Computed values

Q: What does RPBE//rev-vdW-DF2 give for the decomposition of surface-bound PtF6 to surface-bound PtF5 and F on Si-terminated PtSi(011) (b < a < c) bearing an Si precoverage of 15.8 per nm² (A = 1.58 nm²) (remark: the surface itself rearranges; the layer rearranges into a lower form than its reference; the search may have missed a lower arrangement of the layer; no saddle, as the path falls straight to the products; a reactant or product has no intact minimum; further bonds break past the saddle)?
A: The energy of the highest point on the proposed path relative to the gas-phase reactant is -6.17 eV.

Task: estimate the HSE06 ΔSCF on r²SCAN geometries result for a pair made of antimony substituting for germanium and silicon substituting for germanium (Sb_Ge–Si_Ge) in rutile germanium oxide (charge +1, atom: Sb with 6 O at 1.95 to 1.96 Å, part of the defect) (remark: such values missed their lab check, which had only other elements).
Answer: Sb 3d XPS chemical shift vs. Sb on the Ge site (q = +1) 0.02 eV

Q: What does RPBE give for CoFe (equiatomic cobalt-iron) [Pm-3m, cubic] (pure shear stress on the (112) plane in the [-1-11] direction)?
A: The Cauchy shear stress τ under 1.4% shear deformation is 0.91 GPa, the Cauchy shear stress τ under 3.5% shear deformation is 2.23 GPa, the Cauchy shear stress τ under 7% shear deformation is 4.16 GPa, the Cauchy shear stress τ under 10.5% shear deformation is 5.70 GPa, the Cauchy shear stress τ under 14% shear deformation is 6.79 GPa and the Cauchy shear stress τ under 17.5% shear deformation is 7.39 GPa.

Q: What does r2SCAN give for Ni segregated at the Σ5 (210)[001] symmetric tilt grain boundary in fcc Al (energetically preferred interstitial position, 0.89 nm² of boundary area per solute atom) (remark: this method missed its lab check; may depend on the cell's size)?
A: The segregation energy relative to a substitutional site in bulk Al (negative = favorable segregation) is -0.99 eV.

Q: What does rev-vdW-DF2 give for CH3CH2CH2CH adsorbed on Al/Ru-terminated RuAl(110) (remark: some starts fell apart, so it may be short-lived)?
A: The minimum adsorbate–surface C–Ru distance is 2.06 angstrom, the minimum adsorbate–surface C–Al distance is 2.22 angstrom, the minimum adsorbate–surface H–Ru distance is 1.83 angstrom, the longest C-C bond length in the adsorbate is 1.53 angstrom and the C–H bond distance in the adsorbate is 1.22 angstrom.

Q: What does harmonic transition-state theory on r²SCAN+rVV10//rev-vdW-DF2 give for the reaction Ru(acac)2(CO)2* + O* → Ru(acac)(CO)2* + CH3C(O)2CHC(CH3)O* on Ru(0001) precovered with 7.5 O per nm² (1.59 nm² cell, acac: acetylacetonate) (remark: the same calculation in rev-vdW-DF2 missed its lab check on clean surfaces' barriers; the barrier may be too low, as DFT didn't follow the whole path; DFT didn't follow the whole path; may be too fast, as any rise to the separated fragments isn't counted)?
A: The log10 of the forward rate constant in s⁻¹ at 200 °C, per site at unit coverages is -12.1, the log10 of the forward rate constant in s⁻¹ at 300 °C, per site at unit coverages is -7.7 and the log10 of the forward rate constant in s⁻¹ at 400 °C, per site at unit coverages is -4.6.

Q: What does ωB97X-D3(BJ) give for the product complex of the gas-phase protonolysis ReF6 + CH3CH(CH3)OH → Re(CH3CH(CH3)O)F5 + HF (total electron spin 1/2)?
A: The hydrogen–fluorine distance for the bond that the reaction forms is 0.94 angstrom and the hydrogen-fluorine bond order from Mayer analysis for the bond that the reaction forms is 0.92.

Task: estimate the HSE06 result for a pair made of phosphorus substituting for silicon and phosphorus substituting for silicon (P_Si–P_Si) in sinoite (disilicon dinitride oxide) (charge -1, spin 1/2, about C1 symmetry, nucleus: O with 1 P at 1.62 Å and 1 Si at 1.64 Å, 1.62 Å from the atom with the most spin) (remark: this charge is never the stable one).
Answer: principal component of A(¹⁷O) with the smallest absolute value -0.14 MHz, intermediate-magnitude principal value of the ¹⁷O hyperfine tensor -2.52 MHz, ¹⁷O principal hyperfine coupling constant (largest in magnitude) -43.0 MHz and core-polarization contribution to the ¹⁷O isotropic hyperfine coupling constant 11.0 MHz

Q: What does PBEsol with a finer k-mesh on r²SCAN+rVV10 geometries give for a shorted capacitor of polar (Pca21) Hf0.5Zr0.5O2 (001) on Ti-ended TiN(111) and under Ir(111) (8 cation planes thick, ordered alloy, rock-salt TiN and fcc Ir strained to fit the film, abrupt single-domain model, polarization counted from cubic fluorite, polarized away from the top interface) (remark: the same calculation in HSE06 missed its lab check; the top electrode is strained by up to 6.9%; the film became distorted at an interface)?
A: The E_C − E_F at the interface that the polarisation points away from is 1.79 eV, the electron barrier Φ_e at the interface with positive bound polarization charge is 0.37 eV, the hole barrier height for polarization directed away from the interface is 2.20 eV and the Φ_p (P pointing toward the interface) is 3.62 eV.

Q: What does optB88-vdW//rev-vdW-DF2 give for MoO2Br2 adsorbed on the Si-terminated Mo3Si(110) surface precovered with 17.7 Si atoms/nm² (A = 1.35 nm²) (remark: the same calculation in rev-vdW-DF2 missed its lab check on clean surfaces; the surface itself rearranges; an adsorbed state may be short-lived; the search may have missed a lower arrangement of the layer)?
A: The energy of adsorption (negative = exothermic) is -2.31 eV.

Q: What does HSE06 give for chromium substituting for aluminum (Cr_Al) in w-aluminium nitride (charge -2, spin 5/2, about C3v symmetry, nucleus: Al with 4 N at 1.81 to 1.92 Å, 3.09 Å from the atom with the most spin, mean of 6 alike) (remark: the isotropic part lacks core polarization)?
A: The smallest-magnitude principal component of A(²⁷Al) is 1.06 MHz, the ²⁷Al principal hyperfine constant A_ii (middle in magnitude) is 1.55 MHz and the largest-magnitude principal value of the ²⁷Al hyperfine tensor is 3.01 MHz.

Task: estimate the vdW-DF2 result for TaCl5 on clean Ni(111) (intact molecule, surface coverage 1.20 nm^-2) (remark: the same calculation in r2SCAN+rVV10 missed its lab check).
Answer: adsorption energy, defined as E(adsorbate/surface) − E(surface) − E(free adsorbate) -1.11 eV

Task: estimate the r²SCAN+rVV10 result for the band of the O-H stretch of hydrogen-bonded OH bonded to Si (one mode per cell) at the reacting site after the step Ta-O-H* + HfCl4 → Ta-O-HfCl3* + HCl (earlier: TaCl5 binds at O-H and loses Cl as HCl, then H2O replaces the grafted group's Cl with OH, releasing HCl (four times)) on α-cristobalite SiO2(101) slab bearing 4.9 single silanols (≡Si-OH) per square nanometer of surface (simulation cell of 1.6 nm²) (remark: such values missed their lab check in r2SCAN+rVV10; the product may have lower forms).
Answer: wave number (harmonic) 3489 cm^-1 and ω_harm (D in place of H) 2545 cm^-1

Q: What does r²SCAN molecular dynamics give for a recoiling As atom in AlAs [F-43m] (bonded to 4 Al, 144-atom cell at 0 K, kicked along [0.75 0.4 1], 54° from pointing at a bonded neighbour, on a line that passes 1.4 Å from the As atom 3.8 Å ahead)?
A: The peak kinetic energy of the most energetic secondary recoil for a primary recoil of 17.2 eV is 2.0 eV.

Task: estimate the rev-vdW-DF2 result for atomic O on the Si/Ti-terminated Ti5Si3(0001) surface (2.1 O atoms/nm², most stable site).
Answer: vertical position of O above the clean surface's outermost atoms 0.77 angstrom, minimum O–Ti interatomic distance 1.93 angstrom and Bader net atomic charge Q(O) -1.19 e

Q: What does PBE0-D3(BJ)/SMD//B3LYP-D4 give for the aqueous cleavage of the Si-O bond of Si(CH3)(OH)2-OSiH3 (a cluster model of a low-k organosilicate) by HF (no further explicit waters, etchant at 1 mol/L, associative path) (remark: this method missed its lab check)?
A: The maximum Gibbs energy rise from the reactants or any minimum to a later transition state at 25 °C is 99.0 kJ mol⁻¹ and the lg(k/s⁻¹) per bond from Eyring theory at 25 °C and c(etchant) = 1 mol/L is -4.6.

Task: estimate the r2SCAN result for near-interfacial H_i defect in an a-La2O3/a-SiO2 stack (z = 3.5 Å into a-SiO2 (z = 0 at interface 2), nearest bonded atoms 1 O at q = +1 and 1 Si at q = -1, ε_F = ε_VBM of a-La2O3, μ set by molecular H2) (remark: one site in one model; includes a wider rearrangement of the stack; not checked against measurements).
Answer: formation energy for a defect charge of +1 -1.61 eV

Task: estimate the PBEsol on r²SCAN geometries result for Ir migration by the vacancy mechanism in Hf [P63/mmc] (on Hf's site, paired with a vacancy of Hf) (remark: not checked against measurements).
Answer: in-plane migration barrier, (001) plane 0.98 eV, upper bound on the 3D migration barrier 1.06 eV, energy of the highest solute–vacancy exchange transition state above the lowest-energy solute–vacancy pair 0.98 eV and impurity–vacancy binding energy (positive if attractive) 0.18 eV

Task: estimate the HSE06 result for hafnium substituting for aluminum (Hf_Al) in Al4Sb3As [P-43m, cubic] (alloy with an ordered atomic arrangement).
Answer: d_min(Hf–As), q = +1 2.63 angstrom and off-center distance of the Hf dopant, charge state +1 0.11 angstrom

Q: What does HSE06 on r²SCAN geometries give for an O atom (bonded to 2 In and 1 Zn; 2.55 Å from the defect) at an O vacancy (charge +2; the missing O was bonded to 2 In and 1 Zn; nearest metals Zn at 2.2 Å, In at 2.3 Å, In at 2.4 Å, Zn at 2.7 Å and In at 3.0 Å) in amorphous phase of In-Ga-Zn-O with 3:1:2 cation stoichiometry (remark: such values missed their lab check; a learned potential made the glass; includes a lasting rearrangement of the glass)?
A: The C_Q(¹⁷O) is 5.69 MHz.

Q: What does r²SCAN+rVV10//rev-vdW-DF2 give for the reaction AlH(CH3)2* → AlH(CH3)* + CH3* on Al-terminated θ-CuAl2(001) precovered with 3.8 (Cp) per nm² (A = 1.83 nm²) (remark: the same calculation in rev-vdW-DF2 missed its lab check on clean surfaces' barriers; the barrier may be far too high, as the path may not begin at the reactant's lowest pose; the saddle has no imaginary mode on a rigid slab; the surface itself rearranges; the layer rearranges into a higher form than its reference, and a lower one may exist; the search may have missed a lower arrangement of the layer)?
A: The E_TS relative to the gas-phase reactant is 0.38 eV.

Task: estimate the HSE06 on r²SCAN geometries result for an O atom (bonded to 2 In and 2 Zn at 1.94 to 2.22 Å) in a-In-Zn-O (cation ratio In:Zn = 2:1) (pristine structure from quench run 7) (remark: such values missed their lab check; a learned potential made the glass).
Answer: C_Q(¹⁷O) 2.06 MHz

Q: What does PBEsol give for the band of the antisymmetric C-H stretch of CH3 bonded to C (one mode per cell) at the reacting site before the step Et* + H* → C2H6 (earlier: C2H6 dissociates at a bond to H) on bare (111)-oriented Rh (simulation cell of 1.0 nm²) (remark: not checked against measurements)?
A: The IR intensity per cell with the field normal to the surface is 0.1 km/mol.

Q: What does r²SCAN+rVV10//rev-vdW-DF2 give for the reaction Ni(iPr-amd)2* → Ni(CH3CH(CH2)NC(CH3)NCH(CH3)CH3)(iPr-amd)* + H* on Al/Ni-terminated NiAl(110) precovered with 8.5 H per nm² (1.64 nm² cell, iPr-amd: N,N'-diisopropylacetamidinate) (remark: the same calculation in rev-vdW-DF2 missed its lab check on clean surfaces' barriers; the barrier may be too low, as DFT didn't follow the whole path)?
A: The forward activation barrier from the adsorbed reactant is 1.11 eV.

Q: What does r²SCAN+rVV10 on rescaled rev-vdW-DF2 geometries give for Si/Ti-terminated C54-TiSi2(131) with one Si atom 4.6 Å below the surface replaced by Ru (a < b < c setting) (remark: the same calculation in rev-vdW-DF2 missed its lab check on pure metals)?
A: The substitution energy of Ru for Si relative to bulk Ru and bulk Si is 1.44 eV.

Q: What does HSE06 give for a pair made of zirconium substituting for hafnium and interstitial copper (Zr_Hf–Cu_i) in baddeleyite-type hafnium dioxide (energetically preferred configuration in each charge state) (remark: not checked against measurements)?
A: The (+1/-1) charge transition level above the VBM at -1.5% hydrostatic volume change is 4.819 eV, the (+1/-1) charge transition level above the VBM at +1.5% hydrostatic volume change is 4.724 eV, the defect level E(+1/-1) − E_v, (001) biaxial strain of -2% is 4.933 eV, the defect level E(+1/-1) − E_v, (001) biaxial strain of +2% is 4.675 eV, the ε(+1/-1) − E_VBM under [100] uniaxial stress at -1% strain is 4.825 eV and the ε(+1/-1) − E_VBM under [100] uniaxial stress at +1% strain is 4.699 eV.

Task: estimate the HSE06 ΔSCF on r²SCAN+rVV10 geometries result for an F atom (bonded to La of the surface; accepting 3 H bonds from O) of reacted HF (split into F (on La) and H (on O)) on hydroxylated h-La2O3(0001) with 10.0 OH nm⁻² (0.83 nm⁻² coverage) (remark: its lab check passed, but had no case like this; one of several forms of this termination; the surface is metastable, as it has a lower form; other products may be lower; a little less sure, as it converged slowly).
Answer: F 1s core-level binding energy (CLBE, from the surface's pre-adsorption vacuum level, aligned to one measured peak) 687.11 eV

Task: estimate the G0W0@ωB97X-D3(BJ)//ωB97X-D3(BJ) result for gaseous W(CO)5(NCMe) (name: (acetonitrile)pentacarbonyltungsten) (remark: not checked against measurements).
Answer: ionisation energy of occupied level 13, counted from the highest, degenerate levels grouped 18.2 eV, ionisation energy of occupied level 14, counted from the highest, degenerate levels grouped 18.3 eV, ionisation energy of occupied level 15, counted from the highest, degenerate levels grouped 18.8 eV, ionisation energy of occupied level 16, counted from the highest, degenerate levels grouped 25.9 eV, ionisation energy of occupied level 17, counted from the highest, degenerate levels grouped 29.9 eV and ionisation energy of occupied level 18, counted from the highest, degenerate levels grouped 33.1 eV

Q: What does binary-encounter-Bethe (BEB) theory on G0W0 levels//ωB97X-D3(BJ) give for gaseous SnCl2(OEt) (name: dichloro(ethoxo)tin) (remark: not checked against measurements)?
A: The total EI cross section (10 eV) is 0.0499 Å², the total EI cross section (12 eV) is 0.401 Å², the total EI cross section (15 eV) is 2.56 Å², the total EI cross section (20 eV) is 6.82 Å², the total EI cross section (30 eV) is 12.7 Å² and the total EI cross section (50 eV) is 17.3 Å².

Q: What does PBEsol on HSE06 geometries give for iridium substituting for tin (Ir_Sn) in tetragonal rutile stannic oxide (q = +1, S = 1, near-D2h (mmm) point group)?
A: The net spin magnetization summed over all Ir sites is 1.04 electrons, the net spin magnetization summed over all O sites is 0.95 electrons and the net spin magnetization summed over all Sn sites is 0.01 electrons.

Q: What does PBEsol give for the band of the bend of OH bonded to two Zn (the higher in wavenumber of 2 such; one mode per cell) at the reacting site after the step O-H* + O-AlMe2* → (O)2AlMe* + CH4 (earlier: AlMe3 monomer binds at O-H and loses Me as CH4) on a-InGaZnO4 (6.9 OH/nm²) (simulation cell of 1.2 nm²) (remark: not checked against measurements; one small patch, and a learned potential made the glass; another conformer than in r2SCAN+rVV10; the product may have lower forms)?
A: The IR intensity per cell with the field normal to the surface is 1.7 km/mol.

Q: What does LC-ωPBE-D3(BJ)/SMD//B3LYP-D4 give for Ge–O bond cleavage by aqueous F⁻ in Ge(OH)3-OSiH3 (a cluster model of SiGe oxide) (associative attack at 1 molar etchant, with 6 more water molecules included explicitly) (remark: this method missed its lab check)?
A: The maximum Gibbs energy rise from the reactants or any minimum to a later transition state at 25 °C is 56.7 kJ mol⁻¹ and the lg(k/s⁻¹) per bond from Eyring theory at 25 °C and c(etchant) = 1 mol/L is 2.9.